Computed values

monoclinic In₄Al₃As₄Sb₃ [Cm] by GGA-PBEsol => calculated E_LUMO − E_HOMO 0.000 eV
rhombohedral Al₆C₃N₂ [R-3m], Se_C center (6-fold site), substituted fraction x = 1/12 by HSE => calculated E_LUMO − E_HOMO 0.097 eV, highest spin magnetic moment among all atomic sites 0.000 μ_B
trigonal Ba₃Zr₂PbO₉ [P-3m1], Ta_Zr center, substituted fraction x = 1/6 by DD-RSH-CAM => calculated E_LUMO − E_HOMO 0.000 eV, cell spin magnetic moment 1 μ_B, highest spin magnetic moment among all atomic sites 0.079 μ_B
triclinic sodium orthotitanate [P-1], neutral Vac_O center (site 3 of 4), 36 atoms per supercell by evGW@r²SCAN => calculated E_LUMO − E_HOMO 3.668 eV
rhombohedral Al₃B₂As₅ [R3m], neutral Vac_B center (site 2 of 2), 70 atoms per supercell by AM05 => calculated E_LUMO − E_HOMO 0.000 eV
monoclinic Ba₃Zn₂P₄ [C2/m], In_Zn center, substituted fraction x = 1/8 by HSE => calculated E_LUMO − E_HOMO 0.000 eV
tetragonal KAg₂SbSe₄ [I-42m], neutral Vac_Se center, 32 atoms per supercell by CAM-B3LYP => calculated E_LUMO − E_HOMO 3.571 eV
scheelite-type zirconium silicate, Ir_Zr center, substituted fraction x = 1/8 by HSE => calculated E_LUMO − E_HOMO 1.986 eV, cell spin magnetic moment 1 μ_B, highest spin magnetic moment among all atomic sites 0.595 μ_B
tetragonal MgZnS₂ [P-4m2], neutral Vac_Zn center, biaxial ε_∥ = +1.5% on (001), 32 atoms/cell by RS-DDH => calculated E_LUMO − E_HOMO 0.000 eV, cell spin magnetic moment 1.999 μ_B, highest spin magnetic moment among all atomic sites 0.254 μ_B
orthorhombic Sr₃MnN₃ [Cmcm], neutral Nᵢ center, 28 atoms per supercell by GGA-PBEsol => calculated E_LUMO − E_HOMO 0.000 eV
monoclinic Ga₆AlAs₄Sb₃ [Cm], neutral Ga_As center (site 1 of 4), 42 atoms per supercell by r²SCAN+D3(BJ) (remark: doubtful: the moment doesn't fit the electron count, so bands are partly filled on this k-mesh) => calculated E_LUMO − E_HOMO 0.000 eV
Ba2LaRuO6 [P-1] by GGA-PBEsol (remark: not the ground state) => calculated E_LUMO − E_HOMO 0.114 eV
monoclinic silica [C2], silicon-site vanadium (site 4 of 4), doped with 25% vanadium by DSH => calculated E_LUMO − E_HOMO 8.413 eV, cell spin magnetic moment 1 μ_B, highest spin magnetic moment among all atomic sites 0.830 μ_B
monoclinic CrTe₂I [C2/m], neutral Vac_Cr center, 24 atoms per supercell by r²SCAN+rVV10 (remark: doubtful) => calculated E_LUMO − E_HOMO 0.000 eV
Sc3AlN4 [Pmmn], Ti substituting for Sc (site 1 of 3), 16.7% Ti by DFT-LDA => calculated E_LUMO − E_HOMO 0.000 eV
triclinic CaAsSe₃ [P1], S_As center (site 1 of 2), substituted fraction x = 1/6 by HSE => calculated E_LUMO − E_HOMO 0.469 eV, cell spin magnetic moment 1 μ_B, highest spin magnetic moment among all atomic sites 0.245 μ_B
rhombohedral Tl₂MnGeCl₆ [R-3], neutral Ge_Tl center, 30 atoms per supercell by HSE (remark: not the ground state) => calculated E_LUMO − E_HOMO 1.352 eV, cell spin magnetic moment 16 μ_B, highest spin magnetic moment among all atomic sites 4.577 μ_B
CrAuSe4 [P2/m], neutral Au-on-Se antisite (next to 2 Cr and 1 Se), 24-atom cell by HSE => calculated E_LUMO − E_HOMO 0.000 eV, cell spin magnetic moment 1.002 μ_B, highest spin magnetic moment among all atomic sites 3.351 μ_B
monoclinic In₆Al₂P₅Sb₃ [Pm], Cd_In center (site 5 of 6), substituted fraction x = 1/12 by DFT-LDA => calculated E_LUMO − E_HOMO 0.000 eV
hexagonal Cs₃PoSe [P-6], Sb_Po center (site 2 of 2), substituted fraction x = 1/6 by HSE => calculated E_LUMO − E_HOMO 0.984 eV, cell spin magnetic moment 1 μ_B, highest spin magnetic moment among all atomic sites 0.722 μ_B
monoclinic KH₃Cu₂P₂O₈F₂ [C2/m], neutral Vac_O center (site 3 of 3), 36 atoms per supercell by DD-RSH-CAM => calculated E_LUMO − E_HOMO 6.924 eV, cell spin magnetic moment 4 μ_B, highest spin magnetic moment among all atomic sites 0.905 μ_B
monoclinic Hf₃PtSe₈ [C2/m], neutral Vac_Hf center (site 1 of 2), 36 atoms per supercell by HSE06+D3(BJ) => calculated E_LUMO − E_HOMO 0.624 eV
eulytine-type bismuth germanate, Ti_Bi center, substituted fraction x = 1/8 by r²SCAN+D3(BJ)-ATM => calculated E_LUMO − E_HOMO 1.016 eV
Ti3Al [P63/mmc] by GGA-PBEsol => calculated E_LUMO − E_HOMO 0.000 eV
monoclinic Sr₃CuPtO₆ [C2/c], Sb_Pt center, substituted fraction x = 1/4 by HISS (remark: not the ground state) => calculated E_LUMO − E_HOMO 0.113 eV, cell spin magnetic moment 3 μ_B, highest spin magnetic moment among all atomic sites 0.745 μ_B
In2Al3N5 [R3m], neutral N vacancy (site 4 of 5), 40-atom cell by HISS => calculated E_LUMO − E_HOMO 0.000 eV, highest spin magnetic moment among all atomic sites 0.032 μ_B
FeBi2F8 [C2/m], neutral Bi interstitial, 33-atom cell by HISS => calculated E_LUMO − E_HOMO 1.372 eV, cell spin magnetic moment 13 μ_B, highest spin magnetic moment among all atomic sites 3.635 μ_B
kesterite-type CZTSe, Pt_Sn center, substituted fraction x = 1/5 by HSE (remark: doubtful: the run may have ended in a false, metastable or unconverged electronic or spin state) => calculated E_LUMO − E_HOMO 0.000 eV
trigonal SnGe₈Si₃ [P3m1], P_Ge center (site 1 of 8), substituted fraction x = 1/32 by HSE => calculated E_LUMO − E_HOMO 0.000 eV
tetragonal HfTi₂Zn₃ [P4/mmm], neutral Hf_Ti center, 24 atoms per supercell by HSE => calculated E_LUMO − E_HOMO 0.000 eV
monoclinic Pb₂SeTe [P2/m], S_Se center (site 2 of 2), substituted fraction x = 1/6 by HSE => calculated E_LUMO − E_HOMO 0.959 eV
cubic Hg₃Se₂Cl₂ [I2₁3], P_Se center, substituted fraction x = 1/8 by HSE => calculated E_LUMO − E_HOMO 1.430 eV, cell spin magnetic moment 1 μ_B, highest spin magnetic moment among all atomic sites 0.291 μ_B